Simulation summary

[harmonic transition-state theory on rev-vdW-DF2] reaction HfH(cyclo[CCHCHCHCH])Cp(NH)Cl* → HfH(cyclo[CCHCHCHCH])(NH)Cl* + (Cp)* on Hf/N-terminated HfN(100) (remark: this method missed its lab check on barriers): lg(k_fwd/s⁻¹) at 200 °C = -3.0, lg(k_fwd/s⁻¹) at 300 °C = -0.2, lg(k_fwd/s⁻¹) at 400 °C = 1.7, log10 of the reverse reaction rate per site in s⁻¹ at unit coverages and 300 °C = -1.6
[harmonic transition-state theory on optB88-vdW//rev-vdW-DF2] reaction Rh(EtCp)(CO)2* → Rh(CO)2* + (EtCp)* on Rh(111) precovered with 1.3 (EtCp) per nm², surface cell area 1.57 nm² (remark: the same calculation in rev-vdW-DF2 missed its lab check on clean surfaces' barriers; only an estimate, as no saddle converged; may be too fast, as any rise to the separated fragments isn't counted): lg(k_fwd/s⁻¹) at 200 °C = 0.8, lg(k_fwd/s⁻¹) at 300 °C = 2.9, lg(k_fwd/s⁻¹) at 400 °C = 4.3, base-10 logarithm of the reaction probability per incident gas molecule at 300 °C, if not blocked by the layer = 0.0
[harmonic transition-state theory on r²SCAN+rVV10//rev-vdW-DF2] the reaction Al(iPr-amd)(C2H5)* → Al(C2H5)* + iPr-amd* on Al/Cu-terminated η2-CuAl(001) (axes b < c < a), iPr-amd: N,N'-diisopropylacetamidinate (remark: the same calculation in rev-vdW-DF2 missed its lab check on barriers; a much lower path may exist): lg(k_fwd/s⁻¹) at 200 °C = 0.0, lg(k_fwd/s⁻¹) at 300 °C = 2.6, lg(k_fwd/s⁻¹) at 400 °C = 4.4, log10 of the reverse reaction rate per site in s⁻¹ at unit coverages and 300 °C = 5.1
[harmonic transition-state theory on RPBE//rev-vdW-DF2] reaction Ir(hfac)(CO)2* → Ir(CO)2* + hfac* on Ir(211) precovered with 2.2 B per nm², 1.82 nm² cell, hfac: hexafluoroacetylacetonate (remark: DFT didn't follow the whole path; may be too fast, as any rise to the separated fragments isn't counted): lg(k_fwd/s⁻¹) at 200 °C = 0.1, lg(k_fwd/s⁻¹) at 300 °C = 2.4, lg(k_fwd/s⁻¹) at 400 °C = 4.0, log₁₀ of the surface reaction probability per collision from the gas phase at 300 °C = -2.5
[harmonic transition-state theory on r²SCAN+rVV10//rev-vdW-DF2] WCl6* + BH2* → WCl5* + BH2Cl* on W(110) (remark: the same calculation in rev-vdW-DF2 missed its lab check on barriers; only an estimate, as no saddle converged; further bonds break past the saddle): log10(k_f/s⁻¹) at 200 °C, per site at unit coverages = 12.3, log10(k_f/s⁻¹) at 300 °C, per site at unit coverages = 12.3, log10(k_f/s⁻¹) at 400 °C, per site at unit coverages = 12.4, log10 of the reverse reaction rate per site in s⁻¹ at unit coverages and 300 °C = -13.4
[harmonic transition-state theory on r²SCAN+rVV10//rev-vdW-DF2] reaction chd* → cyclo[CH2CHCHCHCHCH]* + H* on Mo(110) precovered with 1.1 PhMe per nm², 1.75 nm² cell, chd: 1,3-cyclohexadiene (remark: the same calculation in rev-vdW-DF2 missed its lab check on clean surfaces' barriers; may be too fast, as any rise to the separated fragments isn't counted): lg(k_fwd/s⁻¹) at 200 °C = 10.3, lg(k_fwd/s⁻¹) at 300 °C = 10.8, lg(k_fwd/s⁻¹) at 400 °C = 11.2
[harmonic transition-state theory on optB88-vdW//rev-vdW-DF2] adsorbed CCCC(CF3)O → adsorbed CCCC(CF2)O + adsorbed F on θ-CuAl2(101) with Al/Cu termination (remark: the same calculation in rev-vdW-DF2 missed its lab check on barriers; the surface itself rearranges): lg(k_fwd/s⁻¹) at 200 °C = 9.3, lg(k_fwd/s⁻¹) at 300 °C = 9.9, lg(k_fwd/s⁻¹) at 400 °C = 10.3, log10 of the reverse reaction rate per site in s⁻¹ at unit coverages and 300 °C = -1.3
[harmonic transition-state theory on RPBE//rev-vdW-DF2] dissociation of adsorbed SiHOCH(CH3)2 into adsorbed CH3CH(CH3)O and SiH on Si/Ti-terminated C54-TiSi2(131) (axis setting a < b < c): lg(k_fwd/s⁻¹) at 200 °C = 11.9, lg(k_fwd/s⁻¹) at 300 °C = 12.0, lg(k_fwd/s⁻¹) at 400 °C = 12.1, log10 of the reverse reaction rate per site in s⁻¹ at unit coverages and 300 °C = 7.2